Relaxed structures from a DFT study of Zn on Al's site at the As core of the 30° Shockley partial in AlAs (F-43m)

They can include metastable forms and reference structures, such as a clean host or a free molecule. Learned potentials proposed many of the starting structures, and made any amorphous part.

The defect in the dipole's cell (Al287As288Zn, charge -1), relaxed in r2SCAN:
576
Lattice="21.4726 -19.6914 0.9582 20.3661 19.6914 -0.876 0 0 16.0645" pbc="T T T"
As 12.518 9.422 -0.375
Al 14.847 10.23 -0.251
Al 28.776 10.255 -0.312
As 17.209 6.131 -0.202
As 24.191 6.134 -0.175
Al 19.532 6.945 -0.17
Al 26.502 6.952 -0.231
As 19.514 9.407 -0.184
As 26.472 9.411 -0.233
Al 21.835 10.225 -0.18
As 14.877 12.694 -0.225
Al 17.207 13.507 -0.15
Al 24.164 13.51 -0.175
Al 17.262 3.671 -0.132
Al 24.26 3.677 -0.119
As 21.846 12.687 -0.144
As 17.268 15.966 -0.06
As 24.218 15.973 -0.098
Al 22.087 0.401 0.028
Al 19.597 16.8 -0.037
Al 15.073 0.415 0.062
Al 26.906 -2.864 0.225
As 12.742 -0.424 0.177
Al 12.957 -2.87 0.287
As 29.343 -6.947 0.384
As 31.695 -3.595 0.371
Al 10.69 -6.141 0.476
Al 31.673 -6.081 0.475
As 10.646 -3.655 0.488
As 8.394 -6.987 0.596
Al 6.175 -2.896 0.711
Al 34.05 -2.819 0.829
As 6.431 -0.436 0.805
Al 4.094 0.415 0.933
As 41.238 -0.429 1.073
Al 38.954 0.413 1.135
As 34.219 -0.375 1.229
As 4.26 2.87 1.202
Al 6.625 3.659 1.22
As 6.671 6.132 1.358
Al 34.546 3.748 1.483
As 34.586 6.198 1.523
Al 9.021 6.936 1.521
As 32.238 3.02 1.636
Al 11.345 10.266 1.606
As 11.409 2.776 1.69
As 13.689 6.112 1.707
Al 29.954 7.007 1.655
As 29.938 9.452 1.673
Al 13.718 3.637 1.808
Al 27.723 3.68 1.828
As 20.708 6.131 1.843
As 27.662 6.142 1.77
Al 16.017 6.937 1.79
Al 23.023 6.945 1.832
As 16.018 9.404 1.767
As 22.992 9.402 1.824
Al 18.345 10.222 1.821
Al 25.306 10.214 1.784
As 25.296 12.668 1.821
As 30.082 -0.43 1.917
As 18.461 2.86 1.89
As 25.419 2.857 1.895
Al 20.775 3.674 1.902
As 18.365 12.685 1.857
Al 20.688 13.508 1.872
Al 23.065 16.809 1.925
As 16.32 -0.422 2.041
As 23.253 -0.423 2.047
Al 18.614 0.407 2.025
Al 25.559 0.4 2.009
As 20.744 15.969 1.955
As 18.753 -16.816 2.211
Al 21.069 -15.986 2.173
As 21.143 -13.526 2.249
As 21.08 -3.693 2.189
Al 16.436 -2.874 2.196
Al 23.398 -2.878 2.187
Al 16.529 -12.692 2.312
Al 23.468 -12.706 2.255
As 16.532 -10.236 2.341
As 23.493 -10.245 2.283
Al 18.847 -9.423 2.291
Al 25.824 -9.434 2.328
As 18.823 -6.965 2.276
As 25.813 -6.971 2.298
Al 14.185 -6.169 2.336
Al 21.141 -6.151 2.255
As 14.139 -3.715 2.271
As 28.098 -3.689 2.273
Al 30.422 -2.832 2.307
Al 11.68 0.42 2.275
Al 32.215 0.667 2.302
Al 11.895 -9.456 2.431
As 11.883 -7.011 2.428
Al 28.142 -6.148 2.368
As 30.494 -10.27 2.471
As 32.84 -6.943 2.515
Al 7.237 -6.215 2.63
Al 9.541 -3.004 2.623
Al 35.184 -6.159 2.73
As 7.236 -3.772 2.711
As 35.241 -3.697 2.82
Al 37.595 -2.887 2.916
As 2.864 -0.416 2.91
Al 7.378 0.446 2.941
Al 0.565 0.418 2.997
As 37.817 -0.433 3.128
As 9.553 -0.601 3.241
Al 35.516 0.369 3.226
As 7.79 2.864 3.274
As 35.666 2.85 3.448
Al 33.427 7.019 3.543
Al 10.195 3.595 3.603
As 10.173 6.082 3.585
As 12.512 9.416 3.639
Al 31.144 3.827 3.675
As 31.102 6.262 3.663
Al 12.504 6.934 3.687
Al 28.773 10.227 3.702
As 14.977 2.858 3.837
As 28.89 2.861 3.825
As 17.217 6.139 3.811
As 24.187 6.13 3.84
Al 19.539 6.948 3.845
Al 26.498 6.95 3.784
As 19.515 9.407 3.831
As 26.465 9.404 3.782
Al 14.845 10.23 3.763
Al 21.834 10.221 3.836
As 14.871 12.699 3.792
Al 24.151 13.498 3.842
As 21.943 2.853 3.922
Al 17.289 3.683 3.884
Al 24.251 3.672 3.896
As 21.837 12.68 3.872
Al 17.205 13.51 3.868
As 24.175 15.956 3.918
As 26.693 -0.422 4.046
Al 22.071 0.398 4.038
Al 28.996 0.382 3.962
As 17.268 15.972 3.964
Al 19.603 16.807 3.981
As 19.762 -0.417 4.061
Al 15.239 0.417 4.063
As 22.225 -16.813 4.168
Al 17.6 -15.998 4.235
Al 24.56 -15.988 4.169
As 17.591 -3.69 4.218
As 24.579 -3.698 4.215
Al 19.902 -2.872 4.182
Al 26.9 -2.869 4.249
As 13 -0.469 4.159
As 17.671 -13.533 4.303
As 24.633 -13.526 4.258
Al 19.986 -12.71 4.265
Al 26.976 -12.726 4.315
As 27 -10.254 4.346
As 20.005 -10.248 4.293
Al 22.326 -9.431 4.289
As 15.34 -6.964 4.348
As 22.311 -6.971 4.269
Al 24.635 -6.156 4.293
Al 17.653 -6.147 4.282
Al 13.019 -2.925 4.303
As 13.052 -10.221 4.445
Al 15.367 -9.42 4.355
As 29.344 -6.947 4.402
As 31.705 -3.59 4.384
Al 29.334 -9.426 4.453
Al 10.746 -6.309 4.483
Al 31.675 -6.08 4.489
As 10.781 -3.899 4.491
As 8.404 -7.021 4.611
Al 6.107 -2.896 4.729
Al 34.082 -2.853 4.833
As 6.157 -0.426 4.864
Al 32.279 0.667 4.891
Al 3.92 0.445 4.971
As 41.254 -0.42 5.092
Al 38.944 0.408 5.167
As 4.242 2.887 5.221
As 34.415 -0.445 5.266
Al 6.61 3.682 5.276
As 6.658 6.144 5.387
Al 34.566 3.753 5.475
As 34.593 6.201 5.523
Al 9.008 6.926 5.563
Al 11.346 10.26 5.624
As 11.443 2.818 5.693
As 32.278 2.998 5.654
As 13.705 6.136 5.724
Al 29.95 7.016 5.691
As 29.937 9.459 5.703
As 9.601 -0.613 5.773
Al 13.765 3.674 5.804
Al 27.715 3.685 5.817
As 27.659 6.146 5.785
Al 16.035 6.949 5.806
Al 23.025 6.945 5.849
As 16.022 9.411 5.782
As 22.994 9.403 5.841
Al 18.349 10.224 5.837
Al 25.309 10.217 5.801
As 25.301 12.673 5.833
As 18.465 2.86 5.914
As 25.414 2.858 5.906
Al 20.78 3.674 5.924
As 20.708 6.131 5.86
As 18.367 12.685 5.872
Al 20.689 13.507 5.89
As 30.275 -0.364 5.962
Al 25.53 0.401 6.031
As 20.745 15.967 5.975
Al 23.064 16.804 5.953
As 16.311 -0.417 6.124
As 23.234 -0.427 6.06
Al 11.791 0.407 6.081
Al 18.613 0.407 6.074
As 18.749 -16.819 6.228
Al 21.069 -15.99 6.188
As 21.077 -3.695 6.199
Al 16.44 -2.872 6.231
Al 23.393 -2.88 6.202
As 21.144 -13.528 6.265
Al 16.533 -12.689 6.323
Al 23.471 -12.71 6.271
As 16.534 -10.235 6.349
As 23.495 -10.246 6.3
Al 18.847 -9.422 6.303
Al 25.826 -9.431 6.342
As 18.823 -6.966 6.286
As 25.822 -6.965 6.314
Al 21.139 -6.152 6.268
As 14.143 -3.71 6.331
As 28.123 -3.667 6.287
Al 30.452 -2.795 6.321
Al 14.183 -6.167 6.372
Al 28.152 -6.133 6.385
Al 9.567 -3.011 6.416
As 30.496 -10.282 6.485
Al 11.895 -9.45 6.487
As 11.881 -7.002 6.518
As 32.837 -6.948 6.532
Al 7.242 -6.205 6.63
As 7.256 -3.755 6.687
Al 35.179 -6.161 6.756
Al 7.504 0.418 6.753
As 35.228 -3.698 6.859
Al 37.579 -2.88 6.938
As 2.851 -0.424 6.987
Al 0.562 0.419 7.043
As 37.768 -0.42 7.167
Al 35.468 0.436 7.303
As 7.82 2.826 7.282
As 35.661 2.896 7.474
Al 10.195 3.587 7.63
As 10.181 6.074 7.61
Al 33.432 6.98 7.556
Al 31.12 3.754 7.668
As 31.112 6.204 7.67
Al 12.511 6.933 7.713
As 12.512 9.413 7.659
Al 28.776 10.254 7.72
As 28.852 2.881 7.832
As 17.211 6.132 7.831
Al 26.502 6.952 7.802
As 19.515 9.407 7.848
As 26.472 9.411 7.799
Al 14.847 10.224 7.781
As 14.874 12.689 7.807
Al 29.024 0.431 7.914
As 14.946 2.855 7.854
As 21.956 2.856 7.94
Al 17.276 3.673 7.902
Al 24.263 3.677 7.914
As 24.191 6.135 7.857
Al 19.536 6.946 7.862
Al 21.836 10.225 7.853
As 21.847 12.688 7.888
Al 17.205 13.504 7.882
Al 24.164 13.51 7.858
As 24.219 15.975 7.934
As 26.721 -0.413 8.034
As 17.267 15.964 7.971
Al 19.596 16.799 7.994
As 19.794 -0.423 8.078
Al 15.084 0.408 8.098
Al 22.09 0.401 8.06
As 22.225 -16.811 8.186
Al 24.559 -15.985 8.195
As 17.609 -3.701 8.234
As 24.582 -3.693 8.228
Al 19.914 -2.878 8.2
As 12.747 -0.428 8.219
Al 17.605 -15.988 8.254
As 17.67 -13.524 8.32
As 24.63 -13.524 8.282
Al 19.987 -12.705 8.281
Al 26.968 -12.714 8.345
As 20.004 -10.243 8.309
Al 22.326 -9.427 8.304
As 22.31 -6.967 8.284
Al 17.663 -6.156 8.298
Al 24.636 -6.153 8.307
Al 12.959 -2.88 8.323
Al 26.906 -2.863 8.257
As 26.997 -10.247 8.363
Al 15.374 -9.437 8.371
As 15.355 -6.983 8.362
As 29.343 -6.952 8.417
As 31.694 -3.598 8.404
As 13.068 -10.266 8.459
Al 29.334 -9.431 8.469
Al 10.69 -6.143 8.509
Al 31.672 -6.084 8.507
As 10.646 -3.654 8.523
As 8.394 -6.987 8.628
Al 6.177 -2.895 8.743
As 6.438 -0.43 8.836
Al 34.049 -2.821 8.861
Al 4.095 0.414 8.964
As 41.237 -0.43 9.104
Al 38.953 0.413 9.166
As 4.267 2.871 9.231
As 34.218 -0.376 9.261
Al 6.622 3.672 9.296
As 6.666 6.14 9.396
Al 34.546 3.748 9.515
As 34.586 6.198 9.555
Al 9.011 6.928 9.591
Al 11.347 10.263 9.644
As 11.394 2.79 9.726
As 32.238 3.019 9.668
Al 29.954 7.007 9.688
As 29.938 9.453 9.706
Al 13.739 3.648 9.834
As 13.693 6.117 9.75
As 27.662 6.142 9.803
Al 16.027 6.939 9.826
As 16.017 9.404 9.801
Al 25.306 10.214 9.816
As 30.081 -0.43 9.949
As 18.468 2.859 9.923
As 25.42 2.858 9.928
Al 20.781 3.675 9.934
Al 27.723 3.681 9.861
As 20.709 6.131 9.876
Al 23.024 6.945 9.865
As 22.992 9.402 9.856
Al 18.346 10.222 9.854
As 18.365 12.685 9.89
As 25.295 12.668 9.854
Al 20.688 13.508 9.905
Al 25.56 0.401 10.041
As 20.744 15.969 9.987
Al 23.064 16.809 9.958
As 16.324 -0.425 10.076
As 23.254 -0.423 10.08
Al 18.618 0.406 10.057
As 18.752 -16.816 10.242
Al 21.067 -15.985 10.203
As 21.081 -3.694 10.222
Al 16.438 -2.878 10.229
Al 23.398 -2.878 10.22
As 21.142 -13.525 10.28
Al 16.529 -12.692 10.344
Al 23.466 -12.703 10.289
As 23.491 -10.243 10.315
Al 18.847 -9.423 10.323
As 18.823 -6.966 10.309
As 25.813 -6.971 10.33
Al 21.141 -6.151 10.288
As 14.142 -3.72 10.304
As 28.098 -3.689 10.304
Al 30.422 -2.832 10.339
Al 11.66 0.396 10.307
Al 32.215 0.666 10.335
As 16.533 -10.236 10.374
Al 25.822 -9.433 10.362
Al 14.186 -6.174 10.368
Al 28.142 -6.148 10.4
As 30.498 -10.28 10.5
Al 11.894 -9.456 10.464
As 11.882 -7.01 10.461
As 32.84 -6.947 10.547
Al 7.237 -6.214 10.662
As 7.234 -3.77 10.743
Al 9.539 -3.003 10.658
Al 35.183 -6.161 10.764
As 35.24 -3.699 10.852
Al 37.594 -2.889 10.948
As 2.864 -0.416 10.94
Al 0.564 0.418 11.026
Al 7.371 0.449 10.981
As 37.817 -0.434 11.159
As 9.541 -0.602 11.287
Al 35.516 0.368 11.258
As 7.784 2.864 11.325
As 35.666 2.85 11.48
As 10.171 6.082 11.636
Al 33.427 7.018 11.575
Al 10.189 3.594 11.685
Al 31.145 3.827 11.708
As 31.102 6.262 11.695
Al 12.502 6.935 11.737
As 12.512 9.416 11.676
Al 28.773 10.228 11.735
As 17.217 6.138 11.847
Al 26.498 6.95 11.816
As 26.465 9.404 11.815
Al 14.845 10.23 11.799
As 14.871 12.699 11.825
As 14.974 2.858 11.865
As 28.89 2.861 11.857
Al 17.287 3.682 11.911
Al 24.251 3.672 11.929
As 24.187 6.13 11.873
Al 19.539 6.948 11.878
As 19.515 9.406 11.864
Al 21.834 10.221 11.869
As 21.836 12.679 11.904
Al 17.205 13.51 11.901
Al 24.15 13.497 11.875
Al 28.996 0.381 11.995
As 21.943 2.853 11.956
As 17.268 15.972 11.996
As 24.173 15.954 11.951
Al 19.603 16.807 12.013
As 19.762 -0.417 12.095
As 26.694 -0.422 12.078
Al 15.233 0.416 12.092
Al 22.072 0.398 12.071
As 22.222 -16.813 12.195
Al 24.555 -15.986 12.2
As 24.579 -3.698 12.248
Al 19.902 -2.872 12.215
As 12.995 -0.471 12.185
Al 17.6 -15.998 12.267
As 17.671 -13.533 12.336
As 24.633 -13.525 12.289
Al 19.986 -12.71 12.298
As 20.005 -10.248 12.326
Al 22.326 -9.431 12.323
As 22.311 -6.971 12.302
Al 24.635 -6.156 12.325
Al 17.653 -6.147 12.315
As 17.592 -3.69 12.251
Al 13.018 -2.926 12.332
Al 26.901 -2.87 12.281
Al 26.975 -12.723 12.365
As 26.999 -10.251 12.377
Al 15.368 -9.42 12.388
As 15.341 -6.965 12.381
As 29.345 -6.947 12.43
As 31.705 -3.589 12.415
As 13.052 -10.221 12.477
Al 29.335 -9.426 12.486
Al 10.745 -6.307 12.518
Al 31.675 -6.08 12.522
As 10.779 -3.897 12.525
As 8.403 -7.021 12.643
Al 6.104 -2.897 12.762
Al 34.082 -2.853 12.865
As 6.149 -0.431 12.897
Al 32.28 0.667 12.923
Al 3.916 0.447 13.004
As 41.255 -0.419 13.123
Al 38.945 0.407 13.198
As 4.227 2.889 13.247
As 34.415 -0.445 13.298
Al 6.597 3.672 13.344
As 6.664 6.143 13.422
Al 34.567 3.753 13.507
As 34.594 6.201 13.555
Al 9.018 6.934 13.632
As 11.437 2.821 13.721
As 32.279 2.998 13.687
Al 29.95 7.016 13.724
As 29.937 9.459 13.735
Al 11.344 10.265 13.662
As 9.591 -0.602 13.818
Al 13.733 3.666 13.827
Al 27.715 3.685 13.85
As 13.701 6.134 13.765
As 27.659 6.146 13.817
Al 16.027 6.947 13.84
As 16.022 9.411 13.815
Al 25.308 10.217 13.834
As 18.459 2.86 13.945
As 25.413 2.858 13.939
As 20.708 6.131 13.893
Al 23.024 6.945 13.882
As 22.993 9.403 13.873
Al 18.348 10.224 13.87
As 18.368 12.685 13.905
As 25.3 12.673 13.866
Al 20.689 13.507 13.922
As 30.275 -0.364 13.994
Al 20.775 3.673 13.956
As 20.744 15.967 14.007
Al 23.063 16.804 13.986
As 23.234 -0.427 14.093
Al 11.783 0.435 14.1
Al 18.609 0.408 14.104
Al 25.53 0.4 14.064
Al 21.069 -15.99 14.219
As 21.077 -3.695 14.232
Al 23.393 -2.88 14.235
As 16.307 -0.415 14.155
As 18.749 -16.819 14.259
As 21.144 -13.528 14.297
Al 23.471 -12.711 14.305
As 23.496 -10.247 14.332
Al 18.847 -9.422 14.336
As 18.823 -6.966 14.32
As 25.822 -6.965 14.346
Al 21.139 -6.151 14.301
As 28.124 -3.668 14.318
Al 16.437 -2.869 14.262
Al 16.534 -12.689 14.356
As 16.534 -10.234 14.382
Al 25.828 -9.43 14.376
Al 14.182 -6.165 14.403
Al 28.153 -6.134 14.415
As 14.141 -3.709 14.362
Al 9.565 -3.001 14.449
Al 30.452 -2.795 14.353
As 30.494 -10.273 14.513
Al 11.895 -9.45 14.519
As 11.881 -7.003 14.55
As 32.838 -6.944 14.563
Al 7.242 -6.203 14.662
As 7.256 -3.755 14.72
Al 35.18 -6.159 14.788
Al 7.48 0.447 14.788
As 35.228 -3.696 14.891
Al 37.58 -2.879 14.971
As 2.848 -0.424 15.02
Al 0.561 0.419 15.076
As 37.77 -0.419 15.199
Al 35.469 0.436 15.335
As 7.816 2.824 15.297
As 35.662 2.896 15.506
As 10.181 6.075 15.639
Al 33.433 6.98 15.588
Zn 10.188 3.596 15.659
Al 31.12 3.754 15.7
As 31.112 6.204 15.702
Al 12.478 6.939 15.742
Al 29.024 0.431 15.947
As 14.935 2.86 15.883
As 28.852 2.881 15.864
As 21.952 2.856 15.972
As 19.791 -0.421 16.11
As 26.721 -0.414 16.066
As 22.221 -16.812 16.219
Al 24.555 -15.988 16.228
Al 19.912 -2.876 16.232
Al 17.607 -15.988 16.287
As 24.632 -13.526 16.314
Al 19.987 -12.706 16.313
As 20.005 -10.244 16.341
Al 22.327 -9.428 16.337
As 22.311 -6.967 16.316
Al 17.661 -6.154 16.33
Al 24.637 -6.153 16.339
As 17.606 -3.699 16.266
As 24.582 -3.694 16.261
As 17.671 -13.524 16.352
Al 26.973 -12.718 16.377
As 26.999 -10.247 16.396
Al 15.373 -9.435 16.403
As 15.353 -6.981 16.394
As 13.068 -10.266 16.491
Al 29.336 -9.426 16.5
